Calculated properties

Formula; Theory; Energy from the start [eV]
SiC: 4H-SiC with 1 N added, and 1 C and 1 Si removed, in charge state −1, structure b1f64d; DFT-r2SCAN; -2.91